Simulation summary

Within HSE06, a regular In–O bond near the a-Al2O3/bixbyite In2O3(001) interface (0.3 Å into the amorphous Al2O3 from interface 1, total charge 0, reaction: In-O + H2 → In-H + H-O) (remark: one path at one site in one model; the bonds that change differ from those named; the products have a lower arrangement; not checked against measurements) is found to have an energy of the final state relative to the neutral site alone and H2 in the gas of 0.67 eV.
Within HSE06, a regular Hf-O bond near the interface of amorphous HfO2 on amorphous InGa3Zn2O8 (3.0 Å into the amorphous HfO2 from interface 1, total charge 0, reaction: Hf-O + H2 → Hf-H + H-O) (remark: one path at one site in one model; the products have a lower arrangement; not checked against measurements) is found to have an energy of the final state relative to the neutral site alone and H2 in the gas of 1.40 eV.